{"compound": "crystalline Cu/a-ZrO2 interface, with 4.5 O/nm² at the interface", "method": "r²SCAN", "remark": "a learned potential made the glass; this method failed its lab check", "effective work function [eV]": 5.417}
{"compound": "YbSi2(10-11) deposited on AlInP2(100) [zincblende (110)]", "method": "r²SCAN+rVV10", "shortest distance across [Å]": 2.59, "interface dipole [eV]": -0.92}
{"compound": "GaP(110) with a HfN overlayer", "method": "r²SCAN", "interface energy [J/m²]": 1.24}
{"compound": "WSi2(001) deposited on TiSi2(010) [Cmcm]", "method": "r²SCAN+rVV10", "work of separation [J/m²]": 3.44, "shortest distance across [Å]": 2.36, "contact potential [eV]": 0.84}
{"compound": "Fd-3m LaPt2(111) on Imm2 Cu2GeTe3(121)", "method": "r²SCAN+rVV10", "work of separation [J/m²]": 2.46, "shortest distance across [Å]": 2.43, "contact potential [eV]": -1.59}
{"compound": "TiPtSn(110)/BiInO3(010)", "method": "r²SCAN+rVV10 with HSE06 band edges", "valence offset (film less substrate) [eV]": 1.72}
{"compound": "Mg(OH)2(0001) deposited on CoSi2(111)", "method": "r²SCAN+rVV10", "remark": "an idealized interface; this method failed its lab check", "inverse interface capacitance with relaxed ions [m²/F]": -3.4, "added equivalent oxide thickness with relaxed ions [Å]": -1.2}
{"compound": "CuBS2(101)/ferroelectric orthorhombic HfO2(100)", "method": "r²SCAN+rVV10 with HSE06 band edges", "valence offset (film less substrate) [eV]": 3.21, "conduction offset (film less substrate) [eV]": -0.10}